monoclinic TaAu₅ (C2/m)
functional: DFT-PBEsol
density of states within about 0.2 eV of the Fermi level: 0.463 states/eV per atom
shear modulus (Hill average): 37.80 GPa
Young's modulus (Hill average): 105.9 GPa
Poisson's ratio (Hill average): 0.401
longitudinal speed of sound in a polycrystal: 3.479 km/s
transverse speed of sound in a polycrystal: 1.416 km/s

tetragonal Sc₃Pt₂In (P4/mmm), (101) surface plane, film thickness 6.3 Å
functional: DFT-HSE06
remark: doubtful
density of states within about 0.2 eV of the Fermi level: 0.738 states/eV per atom